HSE06 on r2SCAN geometries predicts that an O atom (neighbours Ga at 1.85 Å (which has 3 O), Ga at 1.91 Å (4 O), In at 2.40 Å (5 O); 2.74 Å from the defect) at an O vacancy holding one H (charge 0; as H on metal; the missing O was bonded to 2 Ga and 1 Zn; nearest metals Ga at 1.7 Å, Ga at 1.8 Å, Zn at 3.1 Å, Zn at 3.4 Å and In at 3.8 Å) in low-density non-crystalline InGaZnO4 (mass density 5.24 g/cm³) (remark: a learned potential made the glass; this form is never the stable one in HSE06) has a s-orbital spin population in the atom's PAW sphere of 0.006 electrons and a p spin population ρp inside the atom's PAW sphere of 0.065 electrons. HSE06 on r2SCAN geometries predicts that an O atom (neighbours Ga at 1.83 Å (which has 3 O), Ga at 2.04 Å (5 O), In at 2.17 Å (5 O), Zn at 2.39 Å (5 O); 3.08 Å from the defect) at an O vacancy (charge +1; the missing O was bonded to 2 Ga and 1 Zn; nearest metals Ga at 1.7 Å, Ga at 1.8 Å, Zn at 2.6 Å, Zn at 3.2 Å and Ga at 3.3 Å) in amorphous In-Ga-Zn oxide (In:Ga:Zn = 1:3:6) (remark: a learned potential made the glass; this form is never the stable one in HSE06) has a s-orbital spin population in the atom's PAW sphere of 0.003 electrons and a p spin population ρp inside the atom's PAW sphere of 0.065 electrons. r2SCAN gives a Zn atom (neighbours O at 1.99, 2.01, 2.02 and 2.02 Å; H at 1.83 Å; nearest metal Ga at 2.94 Å; 1.83 Å from the defect) at interstitial H (charge 0; as H on metal; nearest metals Zn at 1.7 Å, Zn at 1.8 Å, Zn at 3.0 Å, Zn at 3.1 Å and Zn at 3.3 Å) in amorphous Ga-Zn mixed oxide with a molar Ga-to-Zn ratio of 1:5 (remark: a learned potential made the glass; this form is never the stable one in HSE06) a s-orbital spin population in the atom's PAW sphere of -0.009 electrons, a p spin population ρp inside the atom's PAW sphere of -0.004 electrons and a nd↑ − nd↓ in the atom's PAW sphere of 0.061 electrons. LAK on r2SCAN geometries predicts that a Zn atom (neighbours O at 1.94, 1.95 and 2.01 Å; nearest metal Zn at 2.90 Å; 3.78 Å from the defect) at an O vacancy holding one H (charge 0; as H on metal; the missing O was bonded to 1 Ga and 3 Zn; nearest metals Zn at 1.7 Å, Zn at 1.9 Å, Zn at 2.3 Å, Ga at 2.7 Å and Zn at 3.3 Å) in amorphous Ga-Zn mixed oxide with a molar Ga-to-Zn ratio of 1:2 (remark: a learned potential made the glass; this form is never the stable one in HSE06) has a s-orbital spin population in the atom's PAW sphere of 0.026 electrons, a p spin population ρp inside the atom's PAW sphere of 0.027 electrons and a nd↑ − nd↓ in the atom's PAW sphere of 0.008 electrons.